- CsKSb2SSe3 in P1: HSE average nearest-neighbor distance around Cs (CN = 6) 3.571 angstrom